HSE12s gives the Li4SeO5 (0 0 1) surface (C2/c, No. 15) (7.8 Å film) a CBM depth below vacuum of 1.65 eV.